First-principles data

rhombohedral Zr3N2 (space group R3m), neutral N vacancy (site 1 of 2), 35 atoms per supercell by r²SCAN => density of electronic states g(E) within roughly 0.4 eV on either side of the Fermi level 0.591 states/eV per atom
monoclinic Zr4NiSi4 (space group C2/m), neutral Si vacancy (10-fold site), 27 atoms per supercell by LDA (remark: doubtful: the average over energy may be far from the value at the Fermi level itself, and can even change the other way) => density of electronic states g(E) within roughly 0.4 eV on either side of the Fermi level 0.560 states/eV per atom
Sr2Rh5Zn5 (space group Pmmm), neutral Ar interstitial, 24-atom cell by r²SCAN => density of electronic states g(E) within roughly 0.4 eV on either side of the Fermi level 0.551 states/eV per atom
Nb14MoRh (space group P4/mmm), W substituting for Nb (site 1 of 5), 1 in 28 by r2SCAN+SOC => density of electronic states g(E) within roughly 0.4 eV on either side of the Fermi level 0.993 states/eV per atom